- rhombohedral Sb$_{2}$S$_{3}$ in R-3m, under biaxial strain of +1.5% in the (0001) plane: PBE+D3(BJ) strain component in the direction normal to (0001) -1.556 %
- FePtNi in P3m1, -0.5% biaxial strain in the (0001) plane: DFT-PBE strain component in the direction normal to (0001) 0.362 %
- TiMoS2Te2 in P-6m2, -0.75% biaxial strain in the (0001) plane: PBE+D3(BJ) strain component in the direction normal to (0001) 0.441 %
- hexagonal Na$_{2}$MgSn in P6$_{3}$/mmc, under biaxial strain of -3% in the (0001) plane: DFT-PBEsol strain component in the direction normal to (0001) 1.065 %
- Mg4SeTe3 in P3m1, +1% biaxial strain in the (0001) plane: DFT-PBE strain component in the direction normal to (0001) -0.864 %
- MoWS2Se2 in P-6m2, +0.75% biaxial strain in the (0001) plane: PBE+D3(BJ) strain component in the direction normal to (0001) -0.265 %
- hexagonal VReS2Te2 in P-6m2, (0001) plane strained biaxially by +1.5%: PBE+D3(BJ) strain component in the direction normal to (0001) -0.794 %
- Pb4Sn3Se7 in R-3m, -1% biaxial strain in the (0001) plane: DFT (LDA) strain component in the direction normal to (0001) 1.111 %
- rhombohedral Ag$_{3}$AsSe$_{3}$ in R3c, under biaxial strain of +1.5% in the (0001) plane: DFT-PBEsol strain component in the direction normal to (0001) -2.116 %
- rhombohedral InGaSeTe in R3m, under biaxial strain of -1.2% in the (0001) plane: PBE+D3(BJ) strain component in the direction normal to (0001) 0.860 %
- rhombohedral ScNbC$_{2}$ in R-3m, under biaxial strain of +1% in the (0001) plane: DFT-PBEsol strain component in the direction normal to (0001) -0.621 %
- Ge5Si3C2 in R3m, +1.5% biaxial strain in the (0001) plane: DFT-PBEsol strain component in the direction normal to (0001) -0.693 %
- CdZn3Te4 in P3m1, +2.4% biaxial strain in the (0001) plane: DFT-PBEsol strain component in the direction normal to (0001) -1.396 %
- hexagonal Cu$_{2}$BiSb in P-6m2, under biaxial strain of -3% in the (0001) plane: DFT-PBE (remark: doubtful) strain component in the direction normal to (0001) 3.354 %
- InGaSe2 in P-6m2, -1.6% biaxial strain in the (0001) plane: r2SCAN+D3(BJ) strain component in the direction normal to (0001) 0.811 %
- rhombohedral MoSTe in R3m, under biaxial strain of -1.6% in the (0001) plane: r2SCAN+D3(BJ) strain component in the direction normal to (0001) 1.010 %
- HfZrTiN3 in P3m1, +0.75% biaxial strain in the (0001) plane: DFT-PBE strain component in the direction normal to (0001) -0.595 %
- α-GeTe in R3m, +0.75% biaxial strain in the (0001) plane: DFT-PBEsol strain component in the direction normal to (0001) -0.754 %
- MnFe2Ge in R-3m, +1.5% biaxial strain in the (0001) plane: DFT-PBE (remark: doubtful) strain component in the direction normal to (0001) -0.812 %
- trigonal InGa$_{2}$As$_{2}$Sb in P3m1, under biaxial strain of +1.5% in the (0001) plane: DFT-PBEsol strain component in the direction normal to (0001) -0.814 %
- Au5Ag2 in R-3m, +0.75% biaxial strain in the (0001) plane: DFT-PBE strain component in the direction normal to (0001) -0.788 %
- VSn4S9Se in P3m1, +2.4% biaxial strain in the (0001) plane: PBE+D3(BJ) strain component in the direction normal to (0001) -2.594 %
- rhombohedral Zn$_{2}$GaIn$_{3}$O$_{8}$ in R-3m, under biaxial strain of -1.2% in the (0001) plane: DFT (r2SCAN) strain component in the direction normal to (0001) 0.962 %
- hexagonal VMoN$_{2}$ in P6$_{3}$/mmc, under biaxial strain of +1.6% in the (0001) plane: DFT-PBE strain component in the direction normal to (0001) -0.671 %
- hexagonal V$_{2}$InC in P6$_{3}$/mmc, under biaxial strain of +3% in the (0001) plane: DFT (r2SCAN) strain component in the direction normal to (0001) -2.600 %
- rhombohedral Ge$_{3}$BiGaTe$_{6}$ in R3m, under biaxial strain of -1.2% in the (0001) plane: rev-vdW-DF2 strain component in the direction normal to (0001) 1.449 %
- In3Al2As2Sb3 in R3m, -2% biaxial strain in the (0001) plane: DFT-PBE strain component in the direction normal to (0001) 1.131 %
- rhombohedral Ge$_{2}$As$_{2}$STe$_{4}$ in R3m, under biaxial strain of +1% in the (0001) plane: rev-vdW-DF2 strain component in the direction normal to (0001) -0.952 %
- rhombohedral Ta$_{4}$Mo$_{2}$RuCo in R-3m, under biaxial strain of -1% in the (0001) plane: DFT-PBEsol strain component in the direction normal to (0001) 0.981 %
- rhombohedral Sn$_{3}$PtS$_{8}$ in R-3m, under biaxial strain of -0.8% in the (0001) plane: DFT-PBEsol strain component in the direction normal to (0001) 0.317 %
- rhombohedral Al$_{8}$P$_{3}$As$_{5}$ in R3m, under biaxial strain of -1% in the (0001) plane: DFT-PBEsol strain component in the direction normal to (0001) 0.556 %
- rhombohedral Ni2AuAlSb2 in R3m, (0001) plane strained biaxially by -1.2%: DFT-PBEsol strain component in the direction normal to (0001) 1.507 %